Calculated properties

LDA gives a (100) slab of tetragonal Sc$_5$PSe$_4$ (space group I4/m) (17.0 Å thick film) a calculated electronic band gap of 0.00 eV.
GGA-PBEsol gives a (100) slab of orthorhombic intermetallic La$_2$Ir$_2$Cu (space group Immm) (6.4 Å thick film) a calculated electronic band gap of 0.00 eV.
HISS predicts that tetragonal gold copper germanide Au$_4$Cu$_4$Ge (space group I4/mmm) has a calculated electronic band gap of 0.00 eV.
HSE gives a (010) slab of monoclinic scandium hafnium niobium nitride Sc$_3$Hf$_2$NbN$_6$ (space group C2/m) (14.1 Å thick film) a calculated electronic band gap of 0.00 eV.
r²SCAN+rVV10 gives a (100) slab of tetragonal intermetallic CaRhGa$_3$ (space group I4mm) (8.4 Å thick film) a calculated electronic band gap of 0.00 eV.
MS-B86bl predicts that a (001)-oriented film of barium tin copper selenide BaSnCuSe$_3$ (ca. 9 Å thick, in the ordered crystal's own setting) has a calculated electronic band gap of 0.00 eV.
rSCAN gives Pb3Sn2Se2Te3 (space group R3m) a calculated electronic band gap of 0.46 eV.
HSE12s gives ZrSSe (space group Pnma) a calculated electronic band gap of 0.23 eV. When ZrSSe (P-3m1) is measured, the band gap is 1.46 eV (single crystal, n-type, approximate).